{"formula": "Y₂IrSi", "sg": "Amm2, No. 38", "case": "(0 1 0) surface plane, 10.3 Å film", "xc": "PET-OMat-S (machine-learned potential)", "surface energy [J/m2]": 1.15}
{"formula": "rhombohedral Po", "case": "(101̄1) surface plane, 13.1 Å film", "xc": "HSE06 hybrid DFT", "remark": "doubtful: it includes the strain energy of another functional's geometry", "surface energy [J/m2]": 0.21}
{"formula": "HfGeS", "sg": "P4/nmm", "case": "(100) surface, 9.0 Å film", "xc": "DFT (PBEsol)", "surface energy [J/m2]": 1.41}
{"formula": "Y3PdZn3Ge2", "sg": "P-62m", "case": "(10-10) surface, 11.8 Å film", "xc": "PET-OMat-S (machine-learned potential)", "surface energy [J/m2]": 1.17}
{"formula": "Cu₂GeSe₃", "sg": "Cmc2₁, No. 36", "case": "(1 0 0) surface plane, 17.5 Å film", "xc": "DFT (PBEsol)", "surface energy [J/m2]": 0.28}
{"formula": "Ra2PdO3", "sg": "Immm", "case": "(001) surface, 13.5 Å film", "xc": "DFT (PBEsol)", "surface energy [J/m2]": 0.40}
{"formula": "β-Ge₃N₄", "case": "(0001) surface plane, 7.7 Å film", "xc": "TM", "remark": "doubtful: it includes the strain energy of another functional's geometry", "surface energy [J/m2]": 2.21}
{"formula": "La2AlSi", "sg": "Amm2", "case": "(010) surface, 6.7 Å film", "xc": "DFT-LDA", "remark": "doubtful: it includes the strain energy of another functional's geometry", "surface energy [J/m2]": 1.25}
{"formula": "B₂NP", "sg": "Pmc2₁, No. 26", "case": "(1 1 0) surface plane, 5.0 Å film", "xc": "WC", "remark": "doubtful: it includes the strain energy of another functional's geometry", "surface energy [J/m2]": 0.46}
{"formula": "RbKAg2Te2", "sg": "P-3m1", "case": "(11-20) surface, 11.8 Å film", "xc": "SG4", "remark": "doubtful: it includes the strain energy of another functional's geometry", "surface energy [J/m2]": 0.32}
{"formula": "MgSnN₂", "sg": "I4̄2d, No. 122", "case": "(1 1 0) surface plane, 5.1 Å film", "xc": "MS1", "remark": "doubtful: it includes the strain energy of another functional's geometry", "surface energy [J/m2]": 1.74}
{"formula": "Ti3Nb2Ru5", "sg": "P4/mmm", "case": "(110) surface, 4.3 Å film", "xc": "SOGGA", "remark": "doubtful: it includes the strain energy of another functional's geometry", "surface energy [J/m2]": 2.59}